Computed values

With revTPSS, we obtain for KBa2O6I in #148 (remark: doubtful: it includes the strain energy of another functional's geometry) a ΔH_f of -1.82 eV atom⁻¹.

With r²SCAN, we obtain for HfZr3O8 in I-42m (+1.5% biaxial strain in the (100) plane) a median of the energy distribution of optical transitions of 8.704 eV, a strain energy E_s of 5.853 meV atom⁻¹ and an average in-plane normal stress (+ tensile, − compressive) of 5.717 GPa.

Calculations on In4GaP4Bi in #160 with GGA-PBEsol yield an average volume per atom of 26.5 Å^3/atom.

With PET-OMat-S (machine-learned potential), we obtain for UVC2 in Pnma (+2.25% uniaxial strain along [001]) a strain energy E_s of 5.859 meV atom⁻¹ and a uniaxial normal stress (compression negative) of 7.137 GPa.

Calculations on La4PtSe3 in #65 ([010] axis strained uniaxially by +1%) with PET-OMAD-S (machine-learned potential) yield a strain energy E_s of 0.751 meV atom⁻¹ and a uniaxial normal stress (compression negative) of 0.893 GPa.

Calculations on RuIr2Si2 in #164 with GGA-PBEsol yield a calculated band gap E_g of 0.00 eV.

Calculations on MgHgZnS3 in #156 with GGA-PBEsol yield a lattice parameter along the a axis of 3.982 Å, a lattice parameter c of 9.755 Å, a volumetric mass density of 4.790 g/cc and a mean nearest-neighbour (NN) spacing of 2.398 Å.

Calculations on Zr2TiCo3Cu6 in Fmmm with r²SCAN yield an average volume per atom of 12.9 Å^3/atom.

With SOGGA11, we obtain for sulfur trioxide (SO3) in #114 a photon energy at which the absorption coefficient reaches 10 μm⁻¹ of 6.671 eV, a power reflection coefficient at 589 nm of 6.795 %, a 589 nm refractive index of 1.705, an extinction coefficient κ (λ = 589 nm) of 0.000, a 193 nm refractive index of 2.232 and an extinction coefficient κ (λ = 193 nm) of 0.053.

With GGA-PBEsol, we obtain for SbFeO3 in #62 (remark: not the ground state) a calculated band gap E_g of 0.00 eV.

With SG4, we obtain for Ta3Mn2Ag in #123 a density of states within about 0.2 eV of the Fermi energy of 0.689 states/eV per atom.

Calculations on bismuth diselenide (BiSe2) in #2 (under an applied pressure of 4 GPa) with HSE12+SOC yield a calculated min. direct gap of 0.377 eV.

With HSE06+D3, we obtain for carbon dioxide (CO2) in #62 (under an applied pressure of 1 GPa) a calculated min. direct gap of 8.543 eV.

Calculations on CaSnO2 in #59 with HSE yield a calculated band gap E_g of 1.15 eV.

With AM05, we obtain for YHg2Ga2 in #139 (remark: doubtful: it includes the strain energy of another functional's geometry) a ΔH_f of -0.28 eV atom⁻¹.

Calculations on NaAgTlAlS4 in #82 with GGA-PBEsol yield a direction-averaged hole mass m_h (harmonic mean) of 1.272 m₀.